PBEsol predicts that HfSc8Ge3N3 (space group #1) (dopants close together) (remark: doubtful: the reference from which the result counts may be unsound) has a pair interaction energy E_int (negative values indicate attraction) of 0.172 eV.
r2SCAN+D3(BJ) gives SbSe11Cl6 (space group #1) (intermediate defect pair) a pair interaction energy E_int (negative values indicate attraction) of 0.022 eV.
PBEsol gives Zn4AuP7 (space group #1) (distant dopant pair) (remark: doubtful: the reference from which the result counts may be unsound) a pair interaction energy E_int (negative values indicate attraction) of -0.111 eV.
MACE-MPA-0 (machine-learned potential) predicts that Rh3Al2Pt22 (space group #42) (intermediate defect pair) has a pair interaction energy E_int (negative values indicate attraction) of 0.155 eV.
r2SCAN+rVV10 predicts that Co2S25 (space group P1) (far pair) (remark: doubtful: it includes the strain energy of another functional's geometry) has a pair interaction energy E_int (negative values indicate attraction) of -1.361 eV.
MACE-MPA-0 (machine-learned potential) gives ordered Zr1.75Ti0.25Co (space group #74) (distant dopant pair) a pair interaction energy E_int (negative values indicate attraction) of 0.066 eV.
r2SCAN+SOC gives Pd7SiAl8 (space group #65) (intermediate defect pair) (remark: doubtful: it includes the strain energy of another functional's geometry) a pair interaction energy E_int (negative values indicate attraction) of 0.546 eV.
BLYP predicts that ordered TiTa0.5Nb0.5Al5Hg (space group #25) (distant dopant pair) (remark: doubtful: it includes the strain energy of another functional's geometry) has a pair interaction energy E_int (negative values indicate attraction) of -0.741 eV.
PBEsol+SOC predicts that Mg7PTe8 (space group Fmm2) (close pair) (remark: doubtful: it includes the strain energy of another functional's geometry) has a pair interaction energy E_int (negative values indicate attraction) of -1.159 eV.
PET-MAD-S 1.6 (machine-learned potential) predicts that Nb7AlB6 (space group #5) (intermediate defect pair) has a pair interaction energy E_int (negative values indicate attraction) of -0.395 eV.
r2SCAN+D3(BJ)-ATM predicts that Y3Sc2AlPN5 (space group #1) (intermediate defect pair) has a pair interaction energy E_int (negative values indicate attraction) of 0.227 eV.
LAK gives NbAl8 (space group #160) (distant dopant pair) (remark: doubtful: it includes the strain energy of another functional's geometry) a pair interaction energy E_int (negative values indicate attraction) of 0.302 eV.
BEEF-vdW gives Ti9Sc2Al25 (space group #71) (intermediate defect pair) (remark: doubtful: it includes the strain energy of another functional's geometry) a pair interaction energy E_int (negative values indicate attraction) of -0.312 eV.
PBEsol predicts that Cu7IrAl8O16 (space group #10) (distant dopant pair) (remark: doubtful) has a pair interaction energy E_int (negative values indicate attraction) of -0.181 eV.
HISS gives TiSn3SAsSe6 (space group #8) (dopants close together) (remark: doubtful: it includes the strain energy of another functional's geometry) a pair interaction energy E_int (negative values indicate attraction) of -1.282 eV.
r2SCAN predicts that In5SnSe6 (space group #2) (dopants close together) (remark: doubtful) has a pair interaction energy E_int (negative values indicate attraction) of -0.168 eV.
r2SCAN+D3(BJ)-ATM gives Sr3V2AsO7 (space group #8) (distant dopant pair) (remark: doubtful: the reference from which the result counts may be unsound) a pair interaction energy E_int (negative values indicate attraction) of -0.240 eV.
OFR2 predicts that Ta6SbAs8P3 (space group Cm) (middle pair) (remark: doubtful: it includes the strain energy of another functional's geometry) has a pair interaction energy E_int (negative values indicate attraction) of -0.108 eV.
PET-OMat-S (machine-learned potential) predicts that Y7LuAsP3Te4 (space group #5) (intermediate defect pair) has a pair interaction energy E_int (negative values indicate attraction) of -0.004 eV.
SevenNet-l3i5 (machine-learned potential) gives Mg2Zn5FeSe4Te4 (space group #156) (distant dopant pair) (remark: doubtful: the cells may differ in a second way, such as a distortion that only some of them made, so their differences needn't come from the stated change) a pair interaction energy E_int (negative values indicate attraction) of -0.028 eV.
r2SCAN predicts that Hg6Zn3TeS5Se3 (space group #1) (dopants close together) (remark: doubtful: the reference from which the result counts may be unsound) has a pair interaction energy E_int (negative values indicate attraction) of -0.137 eV.
PBEsol predicts that Ba9LaAu4Bi2 (space group P1) (close pair) (remark: doubtful: the reference from which the result counts may be unsound) has a pair interaction energy E_int (negative values indicate attraction) of -0.303 eV.
HSE06 gives ordered Hf0.5Zr4.5Ga3O (space group #12) (intermediate defect pair) (remark: doubtful: it includes the strain energy of another functional's geometry) a pair interaction energy E_int (negative values indicate attraction) of 0.005 eV.
r2SCAN predicts that Co7ReFe8 (space group I4/mmm) (close pair) (remark: doubtful) has a pair interaction energy E_int (negative values indicate attraction) of -0.333 eV.